Computed values

Compound	System	Theory	Remark	Result
EtOH adsorbed on bare monoclinic ZrO2(-111)	coverage 0.75 per nm², intact	r2SCAN+rVV10	-	adsorption energy, defined as E(adsorbate/surface) − E(surface) − E(free adsorbate) -1.50 eV
Pt(MeCp)Me3 adsorbed on Si(100)-(2×1), with one Cl on each dimer atom	coverage 0.85 per nm², intact	r2SCAN+rVV10	not checked against measurements	adsorption energy, defined as E(adsorbate/surface) − E(surface) − E(free adsorbate) -0.52 eV
GaEt3 adsorbed on bare α-quartz SiO2(0001), closed by siloxane bridges	coverage 0.70 per nm², intact	ωB97M-V//r2SCAN+rVV10	not checked against measurements	adsorption energy, defined as E(adsorbate/surface) − E(surface) − E(free adsorbate) -0.72 eV
Hf(OtBu)4 adsorbed on hydroxylated anatase TiO2(001), with 4.7 terminal OH per nm²	coverage 0.39 per nm², intact	HSE06-D3//r2SCAN+rVV10	not checked against measurements; the real surface's reconstruction is left out; at best metastable, as a reacted form is lower in r2SCAN+rVV10	adsorption energy, defined as E(adsorbate/surface) − E(surface) − E(free adsorbate) -1.52 eV
SiCl4 adsorbed on clean tetragonal W2N(001) (β-Mo2N type)	coverage 0.68 per nm², intact	vdW-DF2	the same calculation in r2SCAN+rVV10 missed its lab check; the clean slab has a lower form in this method; the surface is metastable, as it has a lower form; at best metastable, as a reacted form is lower in r2SCAN+rVV10; a bond of the surface opens	adsorption energy, defined as E(adsorbate/surface) − E(surface) − E(free adsorbate) -1.91 eV
HCHO* on F-precovered Ir(111), 13.6 F nm⁻²	1.03 nm² cell	r2SCAN+rVV10//rev-vdW-DF2	the same calculation in rev-vdW-DF2 missed its lab check on clean surfaces	energy of adsorption (negative = exothermic) -2.06 eV
adsorbed Cl atom on the bare (0001) surface of rhenium	coverage 0.95 per nm²	rev-vdW-DF2	the same calculation in r2SCAN+rVV10 missed its lab check	adsorption energy, defined as E(adsorbate/surface) − E(surface) − E(free adsorbate) -3.97 eV; energy of adsorption from half an isolated Cl2 molecule -2.55 eV
HfCp(NMe2)3 adsorbed on 4H-SiC(0001), with one H on each top Si atom	coverage 1.02 per nm², intact	r2SCAN+rVV10	not checked against measurements	adsorption energy, defined as E(adsorbate/surface) − E(surface) − E(free adsorbate) -0.61 eV
BuPO3H2 adsorbed on Ru(0001), with a quarter layer of O in hcp hollows (2×2)	coverage 0.57 per nm², intact	r2SCAN+rVV10	not checked against measurements	adsorption energy, defined as E(adsorbate/surface) − E(surface) − E(free adsorbate) -2.27 eV
N2/HfN(100) with mixed Hf/N termination	-	optB88-vdW//rev-vdW-DF2	the same calculation in rev-vdW-DF2 missed its lab check; the program warned about an electronic state	energy of adsorption (negative = exothermic) -0.75 eV; formation energy referenced to gas-phase NH3 and H2 0.80 eV
TiCl4 adsorbed on Si-terminated C54-TiSi2(111) precovered with 8.8 Si per nm²	1.36 nm² cell	r2SCAN+rVV10//rev-vdW-DF2	the same calculation in rev-vdW-DF2 missed its lab check on clean surfaces	energy of adsorption (negative = exothermic) -0.54 eV; adsorption energy difference from the bare surface (positive if weaker) 0.23 eV
EtOH adsorbed on amorphous Al2O3 with 7.2 OH per nm²	coverage 0.90 per nm², intact	HSE06-D3//r2SCAN+rVV10	not checked against measurements; one small patch, and a learned potential made the glass; the surface is metastable, as it has a lower form	adsorption energy, defined as E(adsorbate/surface) − E(surface) − E(free adsorbate) -1.08 eV
chd adsorbed on Rh(111) precovered with 1.9 acac per nm²	1.57 nm² cell, acac: acetylacetonate, chd: 1,3-cyclohexadiene	RPBE//rev-vdW-DF2	the same calculation in rev-vdW-DF2 missed its lab check on clean surfaces	energy of adsorption (negative = exothermic) 0.21 eV
CH3CH2OH adsorbed on Mo(110) precovered with 10.7 F per nm²	1.12 nm² cell	r2SCAN+rVV10//rev-vdW-DF2	the same calculation in rev-vdW-DF2 missed its lab check on clean surfaces; the layer has a lower arrangement that the search missed	energy of adsorption (negative = exothermic) -1.30 eV; adsorption energy difference from the bare surface (positive if weaker) -0.23 eV
cyclo[CH2CH2CH2CH2CH2] adsorbed on Al-terminated γ-TiAl(110)	-	r2SCAN+rVV10//rev-vdW-DF2	the same calculation in rev-vdW-DF2 missed its lab check; the slab's lower magnetic state isn't used	energy of adsorption (negative = exothermic) -0.35 eV; formation energy referenced to gas-phase CH4 and H2 3.58 eV
CO2 on F- and NH-terminated β-Si3N4(0001) (6.0 and 6.0 per nm², respectively)	coverage 0.67 per nm², intact	RPBE-D3//r2SCAN+rVV10	not checked against measurements	adsorption energy, defined as E(adsorbate/surface) − E(surface) − E(free adsorbate) -0.21 eV